Computed values

[DFT-r2SCAN] ZnInAl3 in No. 8 (remark: without LO-TO splitting): highest Γ-point phonon frequency = 343 cm⁻¹
[DFT-PBEsol] Ca2AgCuS4 in No. 12: arithmetic mean of the Voigt and Reuss shear moduli = 22.87 GPa, modulus of elasticity (Hill average) = 60.37 GPa, Poisson's ratio (Voigt–Reuss–Hill average) = 0.320, longitudinal wave velocity of the polycrystalline aggregate = 4.712 km s⁻¹, transverse wave speed c_T in a polycrystalline solid = 2.424 km s⁻¹, Θ_D (elastic) = 296.5 K
[OFR2] C2ZnN2S2 in No. 14: m_e* = 0.99 m_0
[vdW-DF3-opt1] ordered Rb2Se0.5Te0.5 in No. 166, (11-20) plane strained biaxially by -3.6%: E_strained − E_unstrained = 8.738 meV per atom, mean in-plane normal stress in the tension-positive convention = -0.880 GPa
[DFT (LDA)] ZrRhAs in F-43m: hole eff. mass (directional harmonic avg.) = 0.358 m_0
[DFT-r2SCAN] LiBa2AgAs2 in No. 187, with the lattice vectors of LiBa2AgP2: computed band-gap energy = 0.65 eV
[DFT-r2SCAN] w-BN, ε_[11-20] = -3%, uniaxial: cell parameter a = 2.536 Å, lattice constant c = 4.218 Å, ρ = 3.573 g cm⁻³, average nearest-neighbour interatomic distance = 1.536 Å, distance from nitrogen to the closest atom in its first coordination shell = 1.536 Å, first-shell N bond distance (max.) = 1.578 Å [measured: unstrained BN (wurtzite, P63mc): a = 2.55 Å (300 K), density = 3.48 g/cm³ (300 K)]
[DFT-r2SCAN] AuSb2 in Pnnm, on the lattice of PdSb2: average nearest-neighbour interatomic distance = 2.681 Å, mean bond length between the Au site and its 6 nearest neighbours = 2.697 Å
[DFT-HSE06] HfO2 in No. 29, -3% uniaxial deformation along [010], cell otherwise fixed: computed minimum direct band gap = 6.199 eV [measured: unstrained HfO2 (phase not stated): smallest direct gap = 5.9 eV]
[DFT-HSE06] Tl2In2BrCl5 in P1: computed band-gap energy = 2.44 eV
[PET-OMAD-S (machine-learned potential)] CdInAsS in R3m: elastic stiffness constant C44 = 16.91 GPa, Poisson's ratio (Voigt–Reuss–Hill average) = 0.336, longitudinal wave velocity of the polycrystalline aggregate = 3.984 km s⁻¹, transverse wave speed c_T in a polycrystalline solid = 1.981 km s⁻¹, Θ_D (elastic) = 221.7 K
[DFT-PBEsol] KHBr2 in No. 166: elastic stiffness constant C13 = 9.19 GPa, elastic stiffness constant C33 = 20.23 GPa, elastic stiffness constant C44 = 1.15 GPa, Poisson's ratio (Voigt–Reuss–Hill average) = 0.427, longitudinal wave velocity of the polycrystalline aggregate = 2.291 km s⁻¹, transverse wave speed c_T in a polycrystalline solid = 0.816 km s⁻¹
[AM05] Li9NTe3 in No. 221: volume = 17.2 Å³ per atom
[PET-OMAD-S (machine-learned potential)] Mg2Y2LuIn in P-3m1, +0.75% biaxial strain in the (0001) plane: E_strained − E_unstrained = 1.105 meV per atom, mean in-plane normal stress in the tension-positive convention = 0.916 GPa
[DFT-PBEsol] Mg5PdIn in P4/mmm: lowest zone-center optical phonon frequency (negative if imaginary) = 95.27 cm⁻¹, ab-plane electron-phonon resistivity at 300 K = 6.442 μΩ·cm, phonon-induced electrical resistivity in the c direction at 300 K = 8.353 μΩ·cm, electron-phonon coupling parameter = 0.251, electronic MFP λ_e (T = 300 K) = 19.54 nm
[DFT-HSE06] YCo3B2 in P6/mmm, at 20 GPa: computed band-gap energy = 0.00 eV [measured: YCo3B2 (P6/mmm) at ambient pressure: band gap = 0 eV (a metal, no gap)]
[DFT-PBEsol] CaAgYZn in P4mm: lowest zone-center optical phonon frequency (negative if imaginary) = 91.15 cm⁻¹, ab-plane electron-phonon resistivity at 300 K = 27.68 μΩ·cm, phonon-induced electrical resistivity in the c direction at 300 K = 40.12 μΩ·cm, electron-phonon coupling parameter = 0.340, electronic MFP λ_e (T = 300 K) = 5.769 nm
[MS-PBEl] PdInAgCu in P4mm: D(E) averaged from about 0.2 eV below to about 0.2 eV above E_F = 0.326 states/eV per atom, Fermi-surface average of v_F = 8.617 10⁵ m/s
[DFT-r2SCAN] NbW2Au3 in No. 123: D(E) averaged from about 0.2 eV below to about 0.2 eV above E_F = 0.778 states/eV per atom, intraband plasma frequency ω_p (isotropic average) = 6.644 eV, ab-plane unscreened plasma frequency = 7.327 eV, orientationally averaged ρλ figure of merit = 6.995 10⁻¹⁶ Ω m², in-plane ρλ product = 5.447 10⁻¹⁶ Ω m²
[PBEsol0+SOC] CsBiSTe in R3m (remark: without LO-TO splitting): highest Γ-point phonon frequency = 209 cm⁻¹
[GLLB-SC] CrVO4-type InVO4, (100) plane strained biaxially by -1.5%: computed band-gap energy = 4.94 eV
[optB88-vdW] Hf3Se4Te2 in C2/m, -4.5% biaxial strain in the (100) plane: volume = 27.1 Å³ per atom
[DFT-r2SCAN] ordered CaSe0.5S0.5 in No. 166: one-third of the trace of the high-frequency dielectric tensor = 4.847, n_avg (long-wavelength limit, mean over directions) = 2.201, birefringence (n_e − n_o) = -0.004
[DFT-PBEsol] Sc4Sb3Se in No. 221 (remark: without LO-TO splitting): highest Γ-point phonon frequency = 245 cm⁻¹